2H-WSe2 (P63/mmc) with Nb on 4.17% of the W sites (6.7×10²⁰ cm⁻³), bulk layered crystal, periodic array of neutral dopants, at the undoped r2SCAN+rVV10 lattice, no spin-orbit coupling / HSE06 on r2SCAN+rVV10 geometries (remark: this method missed its lab check) / optical effective mass m*$_{opt}$ (undoped host, rigid bands, same hole concentration): 0.778 m0 / unscreened plasmon energy of the undoped host at matched hole density in the rigid-band approximation (RBA): 1.09 eV
heavily doped SiGe (F-43m) with 3.7% substitution of Ge by P ([P] = 8.7×10²⁰ cm⁻³), ordered alloy, neutral dopants in a periodic supercell, undoped r2SCAN lattice parameters, without SOC / LAK on r2SCAN geometries (remark: the same calculation in HSE06 missed its lab check) / optical mass for the same number of electrons added to the frozen bands of the undoped host: 0.385 m0 / unscreened plasmon energy of the undoped host at matched electron density in the rigid-band approximation (RBA): 1.76 eV
Si3Ge (P-4m2) with As on 3.12% of the Ge sites (3.8×10²⁰ cm⁻³), ordered alloy, periodic array of neutral dopants, at the undoped r2SCAN lattice, no spin-orbit coupling / TASK on r2SCAN geometries (remark: the same calculation in HSE06 missed its lab check) / optical mass for the same number of electrons added to the frozen bands of the undoped host: 0.433 m0 / unscreened plasmon energy of the undoped host at matched electron density in the rigid-band approximation (RBA): 1.10 eV
tantalum-doped 2H-MoSe$_{2}$ (P63/mmc) at a doping level of 5.0×10²⁰ atoms/cm³ (3.12% Mo-site substitution), layered bulk, neutral dopants in a periodic supercell, undoped r2SCAN+rVV10 lattice parameters, without SOC / LAK on r2SCAN+rVV10 geometries (remark: the same calculation in HSE06 missed its lab check) / optical effective mass m*$_{opt}$ (undoped host, rigid bands, same hole concentration): 0.987 m0 / unscreened plasmon energy of the undoped host at matched hole density in the rigid-band approximation (RBA): 0.840 eV
3C-SiC (F-43m) with P on 3.12% of the C sites (1.5×10²¹ cm⁻³), periodic array of neutral dopants, at the undoped r2SCAN lattice, no spin-orbit coupling / LAK on r2SCAN geometries (remark: the same calculation in HSE06 missed its lab check) / optical mass for the same number of electrons added to the frozen bands of the undoped host: 0.379 m0 / unscreened plasmon energy of the undoped host at matched electron density in the rigid-band approximation (RBA): 2.34 eV
bismuth-doped 3C-SiC (F-43m) with [Bi_Si] = 7.6×10²⁰ cm⁻³ (1.56% of that sublattice), periodic neutral impurities, r2SCAN lattice of the undoped host, spin-orbit coupling neglected / HSE06 on r2SCAN geometries (remark: this method missed its lab check) / optical mass for the same number of electrons added to the frozen bands of the undoped host: 0.335 m0 / unscreened plasmon energy of the undoped host at matched electron density in the rigid-band approximation (RBA): 1.76 eV
P-4m2 Si$_{3}$Ge with 2.5×10²⁰ Ga atoms/cm³ occupying 2.08% of the Ge positions, ordered alloy, neutral dopants in a periodic supercell, undoped r2SCAN lattice parameters, without SOC / LAK on r2SCAN geometries (remark: the same calculation in HSE06 missed its lab check) / optical effective mass m*$_{opt}$ (undoped host, rigid bands, same hole concentration): 0.331 m0 / unscreened plasmon energy of the undoped host at matched hole density in the rigid-band approximation (RBA): 1.02 eV
phosphorus-doped 2H-WSe$_{2}$ (P63/mmc) at a doping concentration of 2.0×10²¹ cm⁻³ (6.25% of Se sites), layered bulk, neutral dopants in a periodic supercell, undoped r2SCAN+rVV10 lattice parameters, without SOC / TASK on r2SCAN+rVV10 geometries (remark: the same calculation in HSE06 missed its lab check) / optical effective mass m*$_{opt}$ (undoped host, rigid bands, same hole concentration): 0.867 m0 / unscreened plasmon energy of the undoped host at matched hole density in the rigid-band approximation (RBA): 1.79 eV
Si3Ge (P-4m2) with As on 2.08% of the Si sites (7.5×10²⁰ cm⁻³), ordered alloy, periodic array of neutral dopants, site beside 2 Si and 2 Ge, at the undoped r2SCAN lattice, site symmetry mm2, no spin-orbit coupling / TASK on r2SCAN geometries (remark: the same calculation in HSE06 missed its lab check; another form is close in energy, and other methods may prefer it) / optical mass for the same number of electrons added to the frozen bands of the undoped host: 0.433 m0 / unscreened plasmon energy of the undoped host at matched electron density in the rigid-band approximation (RBA): 1.55 eV
tantalum-doped 2H-MoTe$_{2}$ (P63/mmc) at a doping concentration of 1.6×10²¹ cm⁻³ (12.5% of Mo sites), layered bulk, neutral dopants in a periodic supercell, undoped r2SCAN+rVV10 lattice parameters, without SOC / HSE06 on r2SCAN+rVV10 geometries (remark: this method missed its lab check; the sampled k-points may miss some valleys) / optical mass of the pristine host at the same hole density with compensating jellium: 1.23 m0 / bare plasma frequency ω$_{p}$ of the pristine host at equal hole density in a uniform neutralising background: 1.35 eV
niobium-doped 2H-MoSe$_{2}$ (P63/mmc) at a doping concentration of 2.0×10²¹ cm⁻³ (12.5% of Mo sites), layered bulk, neutral dopants in a periodic supercell, undoped r2SCAN+rVV10 lattice parameters, without SOC / r2SCAN on r2SCAN+rVV10 geometries (remark: the same calculation in HSE06 missed its lab check) / optical effective mass m*$_{opt}$ (undoped host, rigid bands, same hole concentration): 1.05 m0 / unscreened plasmon energy of the undoped host at matched hole density in the rigid-band approximation (RBA): 1.63 eV
nitrogen-doped 3C-SiC (F-43m) with [N_C] = 7.6×10²⁰ cm⁻³ (1.56% of that sublattice), periodic neutral impurities, r2SCAN lattice of the undoped host, spin-orbit coupling neglected / TASK on r2SCAN geometries (remark: the same calculation in HSE06 missed its lab check) / optical mass for the same number of electrons added to the frozen bands of the undoped host: 0.322 m0 / unscreened plasmon energy of the undoped host at matched electron density in the rigid-band approximation (RBA): 1.80 eV